Simulation summary

OH-terminated α-cristobalite SiO₂(101) with 4.9 single Si-OH groups per nm², band of the Hf-O stretch of OH bonded to Hf (mixed with the bend of OH bonded to Hf; the 2nd highest in wavenumber of 3 such; one mode per cell) at the reacting site before the step Hf-O-H* + InMe3 → Hf-O-InMe2* + CH4 (earlier: HfCl4 binds at O-H and loses Cl as HCl, then H2O replaces the grafted group's Cl with OH, releasing HCl (three times)), 1.6 nm² supercell by r²SCAN+rVV10 (remark: such values missed their lab check in r2SCAN+rVV10; less sure, as it couples to atoms that were held) → harmonic wavenumber 616 cm-1
beta-Si3N4 (P63/m), Mg on Si's site next to Si on N's site, charge -1, C1 symmetry, local vibrational mode: the 2nd highest of 6, mostly of atoms other than the defect's Mg by HSE06 at r²SCAN's lattice (remark: the structure may be metastable in r2SCAN) → harmonic wavenumber 1228 cm-1
GaP, N(P)–V(Ga) pair, charge -3, C3v symmetry, local vibrational mode: the highest of 2, 2-fold degenerate by PBEsol at r²SCAN's lattice → harmonic wavenumber (64-site cell, one k-point) 627 cm-1
o-HfO₂ (Pca2₁), Mg(Hf)–Hᵢ pair, charge -1, C1 symmetry, local vibrational mode: the highest of 2, mainly a stretch of O-H by RPBE at r²SCAN's lattice → harmonic wavenumber 3563 cm-1
Si(100)-(2×1), with one OH and one H on each dimer, and every OH on the same side of the row, band of the Si-H stretch of SiH bonded to three Si (one mode per cell) at the reacting site before the step O-H* + O-HfCl3* → (O)2HfCl2* + HCl (earlier: HfCl4 binds at O-H and loses Cl as HCl), 1.2 nm² cell by PBEsol → harmonic wavenumber 2120 cm-1
Rh(111) with no preadsorbed species, band of the rock of CH3 bonded to two Rh (the lower in wavenumber of 2 such; one mode per cell) at the reacting site after the step AlMe3 → AlMe2* + Me*, 1.0 nm² supercell by r²SCAN+rVV10 (remark: such values missed their lab check in r2SCAN+rVV10; the product may have lower forms) → harmonic wavenumber 666 cm-1, harmonic wavenumber with D in place of H 497 cm-1
HfZrO₄ (Pc), C(O)–Sr(Hf) pair, polar orthorhombic phase, Hf and Zr in alternate (001) planes, charge -2, at a 4-fold site of O, C1 symmetry, local vibrational mode: the only one, an asymmetric Zr-C-Hf stretch by HSE06 at r²SCAN's lattice (remark: its lab check passed, but had no case like this) → harmonic wavenumber 887 cm-1
cubic Y₂O₃ (Ia3̄), N(O)–Hᵢ pair, charge 0, C1 symmetry, local vibrational mode: the highest of 3, mainly a stretch of N-H by HSE06 at r²SCAN's lattice → harmonic wavenumber 3327 cm-1
CdTe, Ag(Cd)–Na(Cd) pair, charge 0, Cs symmetry, local vibrational mode: the 2nd highest of 4 found about its light atoms, mostly of atoms other than the defect's Na by PBEsol at r²SCAN's lattice (remark: may lie within the host's longitudinal optical band) → harmonic wavenumber (64-site cell, one k-point) 168 cm-1
cubic BN, O(N)–Hᵢ pair, charge 0, C3v symmetry, local vibrational mode: the highest of 2, mainly a stretch of B-H by r2SCAN → harmonic wavenumber 3079 cm-1, harmonic wavenumber (D in place of the defect's H) 2245 cm-1, harmonic wavenumber (¹⁰B in place of ¹¹B at a B 1.12 Å from the defect's H) 3087 cm-1
wurtzite GaN (P63mc), S on N's site next to a vacancy of Ga, charge +1, C3v symmetry, local vibrational mode: the only one, 2-fold degenerate, in a phonon gap by r2SCAN (remark: its lab check passed, but had no case like this; the ground state's spin is unsure) → harmonic wavenumber 356 cm-1
hydroxylated α-Al₂O₃(0001) slab bearing 15.3 bridging OH per square nanometer of surface, band of the bend of OH bonded to two Al (the highest in wavenumber of 3 such; one mode per cell) at the reacting site after the step O-H* + O-Hf(OH)3* → (O)2Hf(OH)2* + H2O (earlier: HfCl4 binds at O-H and loses Cl as HCl, then H2O replaces the grafted group's Cl with OH, releasing HCl (three times)), 1.4 nm² supercell by PBEsol (remark: such values missed their lab check in r2SCAN+rVV10; the product may have lower forms) → harmonic wavenumber 1005 cm-1
rutile GeO₂, N(O)–Hᵢ pair, charge +1, Cs symmetry, local vibrational mode: the 3rd highest of 3, a bend or wag of H across its bond to O by PBEsol at r²SCAN's lattice → harmonic wavenumber 934 cm-1
2H-WSe2 (P63/mmc), Cl on Se's site next to interstitial H, 2H polytype, at the measured lattice, charge 0, Cs symmetry, local vibrational mode: the 2nd highest of 3, a bend or wag of H across its bonds to W and Cl by r2SCAN → harmonic wavenumber 781 cm-1, harmonic wavenumber (D in place of the defect's H) 559 cm-1
bare Mo(110), band of the C-C stretch of CH3 bonded to C (mixed with the rock of CH3 bonded to C; O-C stretch of CH bonded to two C and O; the lower in wavenumber of 2 such; one mode per cell) at the reacting site after the step AlMe2(OiPr) → AlMe(OiPr)* + Me*, 1.1 nm² cell by r²SCAN+rVV10 (remark: such values missed their lab check in r2SCAN+rVV10; the product may have lower forms) → harmonic wavenumber 915 cm-1
GaAs, B(Ga)–V(As) pair, charge +3, C3v symmetry, local vibrational mode: the highest of 2, 2-fold degenerate by RPBE at r²SCAN's lattice → harmonic wavenumber (64-site cell, one k-point) 631 cm-1
bare Ru(0001), band of the antisymmetric deformation of CH3 bonded to Si (the lower in wavenumber of 2 such; one mode per cell) at the reacting site after the step SiMe3* → SiMe2* + Me* (earlier: SiMe3(NMe2) dissociates at its bond to NMe2), 1.0 nm² cell by PBEsol (remark: such values missed their lab check in r2SCAN+rVV10; the product may have lower forms) → harmonic wavenumber 1244 cm-1
hexagonal La₂O₃, Al(La)–V(O) pair, charge -1, at a 4-fold site of O, C1 but nearly Cs symmetry, local vibrational mode: the highest of 2 by PBEsol at r²SCAN's lattice (remark: its lab check passed, but had no case like this) → harmonic wavenumber 553 cm-1
4H-SiC, B(Si)–B(Si) pair, 4H polytype, charge 0, C1 symmetry, local vibrational mode: the highest of 4, mainly a stretch of C-B by r2SCAN (remark: may lie within the host's longitudinal optical band) → harmonic wavenumber 970 cm-1, harmonic wavenumber (¹⁰B in place of ¹¹B at both of the defect's B) 991 cm-1
Ge, C(Ge)–N(Ge) pair, at the measured lattice, charge -1, C3v symmetry, local vibrational mode: the 2nd highest of 3, 2-fold degenerate by r2SCAN (remark: a nearby empty level may soften the modes too much; the cell may be too small) → harmonic wavenumber 562 cm-1, harmonic wavenumber (64-site cell, one k-point) 580 cm-1, harmonic wavenumber (¹⁵N in place of ¹⁴N at the defect's N) 545 cm-1
zircon-type HfSiO₄, P(Si)–Si(Hf) pair, charge +1, Cs symmetry, local vibrational mode: the 2nd highest of 2 by RPBE at r²SCAN's lattice (remark: its lab check passed, but had no case like this; the structure may be metastable in r2SCAN; may lie within the host's longitudinal optical band) → harmonic wavenumber 1130 cm-1
OH-terminated amorphous InGaZnO₄ (6.9 OH nm⁻²), band of the bend of OH bonded to Ga and In (mixed with the antisymmetric W-F stretch of F bonded to W; the 4th highest in wavenumber of 4 such; one mode per cell) at the reacting site before the step O-H* + O-WF5* → (O)2WF4* + HF (earlier: WF6 binds at O-H and loses F as HF), 1.2 nm² supercell by PBEsol (remark: such values missed their lab check in r2SCAN+rVV10; one small patch, and a learned potential made the glass) → harmonic wavenumber 471 cm-1
bare Ir(111), band of the rock of CH2 bonded to C and Zn (mixed with the rock of CH3 bonded to C; one mode per cell) at the reacting site before the step ZnEt* → Zn* + Et* (earlier: ZnEt2 dissociates at its bond to Et), 1.0 nm² cell by rev-vdW-DF2 (remark: such values missed their lab check in r2SCAN+rVV10) → harmonic wavenumber 610 cm-1
zincblende SiGe, B(Ge)–Oᵢ pair, an ordered alloy, charge -1, Cs symmetry, local vibrational mode: the highest of 11, shared by the defect's B and O by r2SCAN → harmonic wavenumber 1182 cm-1, harmonic wavenumber (64-site cell, one k-point) 1191 cm-1, harmonic wavenumber (¹⁸O in place of ¹⁶O at the defect's O) 1135 cm-1, harmonic wavenumber (¹⁰B in place of ¹¹B at the defect's B) 1195 cm-1, harmonic wavenumber (³⁰Si in place of ²⁸Si at a Si 1.59 Å from the defect's O) 1179 cm-1
GaSb, Si(Sb)–Hᵢ pair, charge 0, C3v symmetry, local vibrational mode: the highest of 4, mainly a stretch of Si-H by HSE06 at r²SCAN's lattice (remark: rough, as the stretch pulls hard on its neighbours) → harmonic wavenumber (64-site cell, one k-point) 1903 cm-1
InP, Be(In)–N(P) pair, charge +2, Cs symmetry, further mode above the host's phonon bands: the 4th highest of 4, largest on a P with 4 In as neighbours by r2SCAN → harmonic wavenumber 350 cm-1
hydroxylated wurtzite ZnO(0001), with 5.6 bridging OH per nm², gain peak (mostly the O-H stretch of OH bonded to Zn) in the infrared difference spectrum (after less before, reacting groups only, field normal to the surface, 20 cm-1 line width) of the step O-H* + HfCl4 → O-HfCl3* + HCl, 1.1 nm² cell by r²SCAN+rVV10 (remark: such values missed their lab check in r2SCAN+rVV10; the slab has an unscreened polarization field; the product may have lower forms) → harmonic wavenumber 3814 cm-1
C (Fd3̄m), Ge(C)–Cᵢ pair, charge +1, C1 but nearly Cs symmetry, local vibrational mode: the 2nd highest of 3 found about its light atoms by RPBE at r²SCAN's lattice → harmonic wavenumber 1652 cm-1